Formula	Symmetry	System	Functional	Remark	Result
NbCrAlC	P-6m2	-	DFT (PBEsol)	-	unit cell dimension a 2.976 Å; length of lattice vector c 13.17 Å; density ρ 6.046 g/cm3; average nearest-neighbour interatomic distance 2.212 Å; minimum nearest-neighbour distance 1.961 Å
orthorhombic barium chloride	-	(0 0 1) facet, t_film = 9.4 Å	LAK	doubtful: it includes the strain energy of another functional's geometry	E_surf 0.37 J/m²
titanium (Ti)	-	thin film exposing the (11-20) face, thickness of about 7 Å, with substitution of the outermost Ti by Ta	DFT (PBE)	-	work function 3.86 eV
Rh3Co2Al5	C2/m	-	SevenNet-0 (machine-learned potential)	-	lowest zone-centre optic mode frequency (negative when imaginary) 110.9 1/cm
HfWC	P3m1	(11-20) surface, 6.2 Å film	DFT (PBEsol)	-	density of states N(E) averaged over approximately EF ± 0.2 eV 0.634 states/eV per atom
zincblende aluminium phosphide	-	(1 1 0) facet, t_film = 7.7 Å	PBE+D3	-	electron affinity (EA) 4.19 eV
BeCo2Si	Fm-3m	(1 1 0) facet, t_film = 3.8 Å	DFT-LDA	-	work function 5.21 eV
Pd5CdAs	P4/mmm	neutral Cd_i, 28-site supercell, all Δμ = 0 relative to the elemental phases	DFT (PBE)	-	E_f 0.76 eV
HfTiN	Pmn21	neutral Ti_Hf, calculated in a cell of 24 atoms	TPSS	-	density of states N(E) averaged over approximately EF ± 0.4 eV 0.503 states/eV per atom
InGaAsP	Pmn21	-	PBEsol0	-	calculated bandgap 1.84 eV
rhombohedral arsenic	-	neutral B_i, 32-site supercell, all Δμ = 0 relative to the elemental phases	PBE+D3(BJ)	-	E_f 2.57 eV
LaTiGe2	Cmcm	-	PET-OMat-S (machine-learned potential)	-	heat of formation -0.69 eV/atom